{"compound": "Ti3W2", "space_group": "R-3m, no. 166", "method": "HISS", "softest optical mode frequency at q = 0 (negative if unstable) [1/cm]": 112.2}
{"compound": "OsSbS", "space_group": "P21/c, no. 14", "method": "DFT (PBEsol)", "softest optical mode frequency at q = 0 (negative if unstable) [1/cm]": 105.9, "isotropic average of the lattice thermal conductivity tensor at 300 K [W/(m·K)]": 30.43, "lattice thermal conductivity (κxx + κyy + κzz)/3 at 300 K with one isotope per element [W/(m·K)]": 31.32}
{"compound": "BaAu2Bi2", "space_group": "P21/m, no. 11", "method": "DFT (PBEsol)", "softest optical mode frequency at q = 0 (negative if unstable) [1/cm]": 27.54}
{"compound": "CsBaCO3F", "space_group": "P-6m2", "method": "DFT (PBEsol)", "softest optical mode frequency at q = 0 (negative if unstable) [1/cm]": 65.62, "mean electronic dielectric constant ε∞": 2.596, "directionally averaged long-wavelength refractive index": 1.611, "linear birefringence (e-ray index minus o-ray index)": -0.110}
{"compound": "Ca3VN3", "space_group": "Cmcm, no. 63", "method": "DFT (PBEsol)", "softest optical mode frequency at q = 0 (negative if unstable) [1/cm]": 65.01, "isotropic average of the lattice thermal conductivity tensor at 300 K [W/(m·K)]": 8.148, "lattice thermal conductivity (κxx + κyy + κzz)/3 at 300 K with one isotope per element [W/(m·K)]": 8.227}
{"compound": "Ga7AlN5As3", "space_group": "P3m1, no. 156", "system": "-3% biaxial strain in the (0001) plane", "method": "DFT (PBEsol)", "softest optical mode frequency at q = 0 (negative if unstable) [1/cm]": 25.07}
{"compound": "PbCdSn2Sb4", "space_group": "I-4", "system": "+1.6% biaxial strain in the (001) plane", "method": "DFT-LDA", "softest optical mode frequency at q = 0 (negative if unstable) [1/cm]": 22.95}
{"compound": "AgBiOSe", "space_group": "P4/nmm, no. 129", "system": "-3% biaxial strain in the (110) plane", "method": "SevenNet-l3i5+D3(BJ) (machine-learned potential)", "softest optical mode frequency at q = 0 (negative if unstable) [1/cm]": 35.77}